Simulation summary

Q: What does r2SCAN give for ReNb4 (I4/m, #87)?
A: The bulk modulus is 207 GPa.

Task: estimate the r2SCAN result for VMn (Pm-3m).
Answer: bulk modulus 91 GPa

Task: estimate the r²SCAN+U result for Co2Y2O7 (Fd-3m, #227).
Answer: bulk modulus 200 GPa

Task: estimate the r2SCAN result for zinc(II) fluoride (ZnF2) (Pnma, #62).
Answer: bulk modulus 36 GPa
As measured, ZnF2 (rutile, P42/mnm) has a bulk modulus of 105.15 GPa (296 K, adiabatic, Hill average from single-crystal elastic constants, ultrasonic pulse).

Task: estimate the r²SCAN+D4 result for ZrTaS4 (P2/m).
Answer: bulk modulus 39 GPa

Q: What does r2SCAN give for Pt8Ru (P4/nmm, #129)?
A: The bulk modulus is 280 GPa.

Task: estimate the r²SCAN+U+rVV10 result for Co5O8 (P-3m1).
Answer: bulk modulus 118 GPa

Task: estimate the r²SCAN+rVV10 result for InZn6Cd4LiS12 (P2/m, #10).
Answer: bulk modulus 55 GPa

Task: estimate the r²SCAN+rVV10 result for Hg3AlAsSF4 (P3m1).
Answer: bulk modulus 44 GPa

Task: estimate the r²SCAN+rVV10 result for radium nitrate (Ra(NO3)2) (Pa-3, #205).
Answer: bulk modulus 20 GPa

Task: estimate the r2SCAN result for leiteite zinc metaarsenite.
Answer: bulk modulus 28 GPa

Q: What does r²SCAN+rVV10 give for Ba4Ti2O7(O2) (Pmma)?
A: The bulk modulus is 104 GPa.

Q: What does r2SCAN give for Zr3Ge2As (I-4m2, #119)?
A: The bulk modulus is 124 GPa.

Q: What does r2SCAN give for Ga2Ni12CoSb (I4/mmm, #139)?
A: The bulk modulus is 199 GPa.

Q: What does r2SCAN give for Al2Te3O9 (P6_3/m, #176)?
A: The bulk modulus is 50 GPa.

Task: estimate the r2SCAN result for Ni3Sr4O10 (Pbca, #61).
Answer: bulk modulus 119 GPa